Task: estimate the DD-PBE0 on HSE06 geometries result for F on O's site next to N on O's site in rutile GeO2 [P42/mnm] (charge +1, spin 1/2, about C2v symmetry, nucleus: Ge with 4 O at 1.81 to 1.89 Å, 1 N at 1.89 Å and 1 F at 2.07 Å, 1.89 Å from the atom with the most spin, mean of 2 alike).
Answer: quadrupole coupling eQVzz/h of ⁷³Ge 44.6 MHz and net spin on the atom (in its Voronoi cell) -0.008 electrons